At the MACE-MPA-0 (machine-learned potential) level, half-Heusler ErPdBi shows a mean atomic volume of 24.8 Å³ per atom.

According to GGA-PBEsol, intermetallic Y3Rh2Zn3 [P-62m, #189] has a mean atomic volume of 19.7 Å³ per atom.

At the SevenNet-l3i5 (machine-learned potential) level, AuAsTe [Pnma, #62] shows a mean atomic volume of 29.4 Å³ per atom.

According to PBEsol+D3, CsRb2Ag3BiSb [R3m, #160] has a mean atomic volume of 32.6 Å³ per atom.

According to GGA-PBEsol, Pb2CdSTe2 [P-3m1, #164] has a mean atomic volume of 28.5 Å³ per atom.

At the GGA-PBEsol level, intermetallic CuAl3 [R-3m, #166] shows a mean atomic volume of 14.8 Å³ per atom.

According to PET-OMat-S (machine-learned potential), scandium sodium vanadium oxide (ScNaV2O7) [C2, #5] has a mean atomic volume of 14.2 Å³ per atom.

At the SevenNet-0 (machine-learned potential) level, MgBeSnPbP4 [I-4, #82] shows a mean atomic volume of 23.6 Å³ per atom.

At the SevenNet-0 (machine-learned potential) level, intermetallic AgAu5 [P-1, #2] shows a mean atomic volume of 18.1 Å³ per atom.

According to HSE, V5InBC [Imm2, #44] has a mean atomic volume of 12.2 Å³ per atom.

At the BLYP level, Li3PTe2Se2 [Pc, #7] shows a mean atomic volume of 28.9 Å³ per atom.

According to r²SCAN, BaBrI [P-62m, #189] has a mean atomic volume of 37.7 Å³ per atom.